## ordered In0.5Ga0.5P(11-20) slab in P3m1, no. 156, 4.0 Å slab
DFT (PBEsol) results
electron affinity: 3.84 eV

## YFe3 in R-3m, Co substituting for Fe (site 1 of 3), 3.7% Co
DFT (PBEsol) results
mean density of states in a window of roughly ±0.4 eV centred on EF: 1.035 states/eV per atom
spin polarization near the Fermi level: -12.63 %
total magnetic moment per cell: 43.94 μB
maximum site-projected spin moment: 2.044 μB

## ordered W0.5Mo0.5O3 in Pm, no. 6, two-dimensional structure, 1 ML
DFT-LDA results
average electron effective mass: 0.47 m₀

## CdMgSSe in Pmm2, no. 25, P_S, on 1 of 8 sublattice sites
r2SCAN meta-GGA results
calculated largest eigenvalue gap in the neighborhood of the Fermi level: 1.286 eV
calculated energy gap between occupied and unoccupied states: 0.568 eV

## PbGeSSe in Pmn21, (100) surface, 4.1 Å film
DFT (PBEsol) results
surface energy per unit area: 0.25 J/m^2

## C49 hafnium disilicide(001) slab in Cmcm, no. 63, 9.1 Å slab
DFT (PBEsol) results
mean nearest-neighbour distance: 2.526 Å
slab thickness between the outermost nuclei: 7.550 Å
shortest interatomic contact: 2.375 Å

## As3P in R-3m, no. 166
r2SCAN+D3(BJ) results
B0: 45 GPa

## Mo2WO9 in P-3m1, no. 164
r2SCAN meta-GGA results
remark: doubtful
average electron effective mass: 0.23 m₀

## InAlO3 in R32, no. 155
MACE-MPA-0 (machine-learned potential) results
elastic tensor component C44: 79.94 GPa
Hill-averaged Poisson ratio: 0.299
longitudinal wave velocity of the polycrystalline aggregate: 7.199 km s⁻¹
speed of sound (shear waves, polycrystal): 3.855 km s⁻¹
θD from elastic constants: 579.1 K

## VOCl in Pmmn, sheet, 1 layer
r2SCAN meta-GGA results
maximum site-projected spin moment: 1.861 μB

## 2H-silicon carbide in P63mc, no. 186
DFT-LDA results
calculated largest eigenvalue gap in the neighborhood of the Fermi level: 2.249 eV
calculated energy gap between occupied and unoccupied states: 2.249 eV
measured: band gap = 3.33 eV (2H)

## ZnSiN2 in P3m1
GLLB-SC results
calculated band-gap energy: 1.94 eV

## antifluorite lithium sulfide(111) slab in Fm-3m, no. 225, 9.9 Å slab
DFT (PBEsol) results
surface energy per unit area: 0.38 J/m^2

## cobalt aluminide (CoAl), (110)-oriented slab, thickness t ≈ 8 Å
DFT (PBEsol) results
vacuum work function: 4.96 eV

## ordered Cs0.5Rb0.5(110) slab in Pm-3m, no. 221, 20.3 Å slab
DFT (PBE) results
mean nearest-neighbour distance: 5.086 Å
slab thickness between the outermost nuclei: 16.84 Å
shortest interatomic contact: 5.060 Å

## GaAlO3 in R3c, (11-20) surface, 9.8 Å film
HSE06@PBE results
E_vac − E_VBM: 8.40 eV